Calculated properties

Compound  Symmetry  Case  Method  Remark  Result
beta-Si₃N₄  -  H–H complex (Hᵢ–Hᵢ), charge -1, spin 1/2, about Cs symmetry, nucleus: N with 3 Si at 1.71 to 1.75 Å, 1.75 Å from the atom with the most spin, mean of 2 alike, the higher in isotropic coupling's size of 2 such  HSE06  this charge is never the stable one  ¹⁴N isotropic hyperfine coupling constant 40.7 MHz; axial part b of the ¹⁴N hyperfine interaction (A∥ = a_iso + 2b) 1.35 MHz; e²Qq/h (¹⁴N) -2.15 MHz; asymmetry parameter of the electric-field-gradient (EFG) tensor 0.15; atomic spin population (Voronoi partitioning) 0.058 electrons; integrated s spin density inside the atomic PAW sphere 0.012 electrons
wurtzite GaN  P63mc  interstitial N, charge 0, spin 1/2, about Cs symmetry, nucleus: N with 1 N at 1.34 Å and 2 Ga at 1.88 to 1.90 Å, part of the defect and with the most spin  PBEsol on HSE06 geometries  -  ¹⁴N isotropic hyperfine coupling constant 15.3 MHz; axial part b of the ¹⁴N hyperfine interaction (A∥ = a_iso + 2b) 28.0 MHz; e²Qq/h (¹⁴N) -2.61 MHz; atomic spin population (Voronoi partitioning) 0.552 electrons
w-AlN  -  C–vacancy complex (CN–VN), charge -1, spin 1/2, about Cs symmetry, nucleus: N with 4 Al at 1.87 to 1.89 Å, 4.49 Å from the atom with the most spin  DD-PBE0 on HSE06 geometries  -  ¹⁴N isotropic hyperfine coupling constant 25.0 MHz; axial part b of the ¹⁴N hyperfine interaction (A∥ = a_iso + 2b) 2.45 MHz; e²Qq/h (¹⁴N) -0.09 MHz; atomic spin population (Voronoi partitioning) 0.056 electrons
Si₂N₂O  Cmc2₁  vacant N site (VN), charge -2, spin 1/2, about C1 symmetry, nucleus: N with 3 Si at 1.70 to 1.80 Å, 3.88 Å from the atom with the most spin  r2SCAN on HSE06 geometries  in a test radical the isotropic part was over 25% off the all-electron value  ¹⁴N isotropic hyperfine coupling constant 28.3 MHz; axial part b of the ¹⁴N hyperfine interaction (A∥ = a_iso + 2b) 1.59 MHz